First-principles data

ZnInAsTe in #160 was studied in r2SCAN + SOC, where its energy separation between the VBM and the split-off band equals 0.54 eV, its energy separation of the spin-split valence bands equals 0.00 meV, its conduction-electron spin splitting equals 2 meV and its conduction-band spin-splitting coefficient α equals 0.47 eV Å.
BeCdSn2As4 in #82 was studied in r2SCAN + SOC, where its energy separation between the VBM and the split-off band equals 0.32 eV, its energy separation of the spin-split valence bands equals 0.00 meV, its α (VB spin splitting) equals 0.20 eV Å, its conduction-electron spin splitting equals 0.00 meV and its conduction-band spin-splitting coefficient α equals 0.22 eV Å.
Ba3Zn5Sc2O11 in #216 was studied in r2SCAN + SOC, where its energy separation between the VBM and the split-off band equals 0.009 eV, its energy separation of the spin-split valence bands equals 0.00 meV and its conduction-electron spin splitting equals 0.00 meV.
chalcopyrite AgInTe2 was studied in r2SCAN + SOC, where its energy separation between the VBM and the split-off band equals 0.65 eV, its energy separation of the spin-split valence bands equals 2 meV, its α (VB spin splitting) equals 0.23 eV Å and its conduction-electron spin splitting equals 0.00 meV.
defect chalcopyrite CdIn2Se4 in #82 was studied in r2SCAN + SOC, where its energy separation between the VBM and the split-off band equals 0.36 eV, its energy separation of the spin-split valence bands equals 0.00 meV, its conduction-electron spin splitting equals 0.00 meV and its conduction-band spin-splitting coefficient α equals 0.06 eV Å.
Within r2SCAN + SOC, YBe3As3 in #148 is found to have an energy separation between the VBM and the split-off band of 0.33 eV, an energy separation of the spin-split valence bands of 0.00 meV, an α (VB spin splitting) of 0.00 eV Å, a conduction-electron spin splitting of 0.00 meV and a conduction-band spin-splitting coefficient α of 0.00 eV Å.
Sr2ZrSnO6 in #225 was studied in r2SCAN + SOC, where its energy separation between the VBM and the split-off band equals 0.018 eV, its energy separation of the spin-split valence bands equals 0.00 meV, its α (VB spin splitting) equals 0.00 eV Å, its conduction-electron spin splitting equals 0.00 meV and its conduction-band spin-splitting coefficient α equals 0.00 eV Å.
Lu2MgS4 in Fd-3m was studied in r2SCAN + SOC, where its energy separation between the VBM and the split-off band equals 0.10 eV, its energy separation of the spin-split valence bands equals 0.00 meV, its α (VB spin splitting) equals 0.00 eV Å, its conduction-electron spin splitting equals 0.00 meV and its conduction-band spin-splitting coefficient α equals 0.00 eV Å.
Within r2SCAN + SOC, Cd2SeS in #122 is found to have an energy separation between the VBM and the split-off band of 0.21 eV, an energy separation of the spin-split valence bands of 0.00 meV and a conduction-electron spin splitting of 0.00 meV.
Within r2SCAN + SOC, Lu2ZnO4 in #227 is found to have an energy separation between the VBM and the split-off band of 0.18 eV, an energy separation of the spin-split valence bands of 0.00 meV, an α (VB spin splitting) of 0.00 eV Å, a conduction-electron spin splitting of 0.00 meV and a conduction-band spin-splitting coefficient α of 0.00 eV Å.
Within r2SCAN + SOC, BaAg2Se2 in #164 is found to have an energy separation between the VBM and the split-off band of 0.21 eV, an energy separation of the spin-split valence bands of 0.00 meV, an α (VB spin splitting) of 0.00 eV Å, a conduction-electron spin splitting of 0.00 meV and a conduction-band spin-splitting coefficient α of 0.00 eV Å.
Within r2SCAN + SOC, Li2TlAlTe4 in I-4 is found to have an energy separation between the VBM and the split-off band of 0.83 eV, an energy separation of the spin-split valence bands of 0.00 meV, a conduction-electron spin splitting of 7 meV and a conduction-band spin-splitting coefficient α of 0.25 eV Å.
SrCaSe2 in #129 was studied in r2SCAN + SOC, where its energy separation between the VBM and the split-off band equals 0.40 eV, its energy separation of the spin-split valence bands equals 0.00 meV, its α (VB spin splitting) equals 0.00 eV Å, its conduction-electron spin splitting equals 0.00 meV and its conduction-band spin-splitting coefficient α equals 0.00 eV Å.
Y2ZnS4 in #62 was studied in r2SCAN + SOC, where its energy separation between the VBM and the split-off band equals 0.094 eV, its energy separation of the spin-split valence bands equals 0.00 meV, its α (VB spin splitting) equals 0.00 eV Å, its conduction-electron spin splitting equals 0.00 meV and its conduction-band spin-splitting coefficient α equals 0.00 eV Å.
LaCuTe2 in P2/m was studied in r2SCAN + SOC, where its energy separation between the VBM and the split-off band equals 0.55 eV, its energy separation of the spin-split valence bands equals 0.00 meV, its α (VB spin splitting) equals 0.00 eV Å, its conduction-electron spin splitting equals 0.00 meV and its conduction-band spin-splitting coefficient α equals 0.00 eV Å.
Cu2HgI3Br in Cm was studied in r2SCAN + SOC, where its energy separation between the VBM and the split-off band equals 0.32 eV, its energy separation of the spin-split valence bands equals 14 meV, its α (VB spin splitting) equals 0.45 eV Å, its conduction-electron spin splitting equals 16 meV and its conduction-band spin-splitting coefficient α equals 0.52 eV Å.
TlCu3Co4O12 in #204 was studied in r2SCAN + SOC, where its energy separation between the VBM and the split-off band equals 0.042 eV, its energy separation of the spin-split valence bands equals 0.00 meV, its α (VB spin splitting) equals 0.00 eV Å, its conduction-electron spin splitting equals 0.00 meV and its conduction-band spin-splitting coefficient α equals 0.00 eV Å.
BaLaMgSbO6 in F-43m was studied in r2SCAN + SOC, where its energy separation between the VBM and the split-off band equals 0.018 eV, its energy separation of the spin-split valence bands equals 0.00 meV and its conduction-electron spin splitting equals 22 meV.
FrMg4Sb3 in #123 was studied in r2SCAN + SOC, where its energy separation between the VBM and the split-off band equals 0.67 eV, its energy separation of the spin-split valence bands equals 0.00 meV, its α (VB spin splitting) equals 0.00 eV Å, its conduction-electron spin splitting equals 0.00 meV and its conduction-band spin-splitting coefficient α equals 0.00 eV Å.
Ag3NbS4 in #215 was studied in r2SCAN + SOC, where its energy separation between the VBM and the split-off band equals 0.072 eV, its energy separation of the spin-split valence bands equals 0.00 meV and its conduction-electron spin splitting equals 0.00 meV.
CuAlSnSe4 in I-4 was studied in r2SCAN + SOC, where its energy separation between the VBM and the split-off band equals 0.17 eV, its energy separation of the spin-split valence bands equals 0.00 meV, its α (VB spin splitting) equals 0.13 eV Å, its conduction-electron spin splitting equals 0.00 meV and its conduction-band spin-splitting coefficient α equals 0.18 eV Å.
Hg2SnSiP4 in #82 was studied in r2SCAN + SOC, where its energy separation between the VBM and the split-off band equals 0.094 eV, its energy separation of the spin-split valence bands equals 0.00 meV, its α (VB spin splitting) equals 0.11 eV Å, its conduction-electron spin splitting equals 0.00 meV and its conduction-band spin-splitting coefficient α equals 0.13 eV Å.
Within r2SCAN + SOC, defect chalcopyrite HgIn2Se4 is found to have an energy separation between the VBM and the split-off band of 0.35 eV, an energy separation of the spin-split valence bands of 0.00 meV and a conduction-electron spin splitting of 0.00 meV.
BaAcSbTe in R3m was studied in r2SCAN + SOC, where its energy separation between the VBM and the split-off band equals 0.66 eV, its energy separation of the spin-split valence bands equals 0.00 meV, its conduction-electron spin splitting equals 7 meV and its conduction-band spin-splitting coefficient α equals 0.35 eV Å.